DFT results

bcc niobium, neutral H interstitial defect, 32-atom cell, from the pure elements
functional: DFT (PBE)
E_f: -0.44 eV

In2B3N5 (Imm2)
functional: PET-OMAD-S (machine-learned potential)
θ_D^el: 704.0 K

hexagonal close-packed ruthenium (10-10) surface, 9.3 Å film
functional: PW91
average DOS within approximately ±0.2 eV of the Fermi level: 1.327 states/eV per atom

Sc2In3AlN6 (C2/m), (010) surface, 14.4 Å film
functional: HSE06 hybrid DFT
calculated band-gap energy: 1.24 eV